DFT results

Compound; System; Theory; Remark; Result
Mn substituting for Co at the symmetric Σ3 [1-10] tilt grain boundary with (112) boundary plane in fluorite CoSi2; solute concentration at the boundary of 1 atom/1.04 nm²; DFT (PBEsol); not checked against measurements; energy of the solute at its most stable segregation site minus that on a substitutional site in bulk CoSi2 -0.67 eV
substitutional As at a Si site of the coincidence interface joining Si-terminated CoSi2(111) to body-centred cubic Ta(110); substitution at the most compressed Si site, one solute atom every 1.22 nm², surface cells coinciding 5:8, rotation angle 24.7°, Ta strained 0.5%/-1.5%; DFT (r2SCAN); "not checked against measurements; an idealized interface, with no sites tried inside the Ta"; segregation energy from substitutional solution in the CoSi2 bulk (negative when the solute is bound) 0.29 eV
Ru substituting for Co at the coincidence interface of Si-terminated CoSi2(111) with Ru(0001); area per solute 0.86 nm², surface cell ratio 7:13, relative rotation 5.2°, residual Ru strain 2% / 2%; DFT (r2SCAN); "not checked against measurements; an idealized interface, with no sites tried inside the Ru"; energy of the solute at its most stable segregation site minus that on a substitutional site in bulk CoSi2 -1.37 eV